First-principles data

Q: What does rev-vdW-DF2 give for atomic hydrogen adsorbed on ruthenium (0001) with C6H6 preadsorbed at 1.3 per nm² (simulation cell of 1.59 nm² in the surface plane)?
A: The d(H_ads–Ru_surf), shortest is 1.89 angstrom.

Task: estimate the r2SCAN+rVV10 result for atomic H adsorbed on bare RuAl(110) (coverage 1.00 per nm²).
Answer: length of the shortest adsorbate-to-surface H-Ru bond 1.80 angstrom

Task: estimate the rev-vdW-DF2 result for atomic H adsorbed on Ru/Si-terminated CsCl-type RuSi(110) precovered with 1.2 dmbd per nm² (1.7 nm² cell, dmbd: 2,3-dimethylbutadiene).
Answer: d(H_ads–Ru_surf), shortest 1.65 angstrom